Simulation summary

transition-state theory on ωB97M-V//r2SCAN+rVV10 predicts that H2O adsorbed on a full inhibitor layer of butylphosphonic acid (bound by BuPO3H2 + OH* → PC4H10O3* + H2O; 0.7 per nm²) on methylated amorphous SiO2 (a model of SiOCH), with 2.8 Si-CH3 and 1.4 OH per nm² (1.45 nm² cell, gas at 10 Pa) (remark: r2SCAN+rVV10 missed its lab check on layers' densities and losses; one patch of a glass that a learned potential made; the slab may have a lower form) has a base-10 logarithm of the equilibrium fractional coverage of the intact adsorbate at 250 °C, without reactions of -7.7.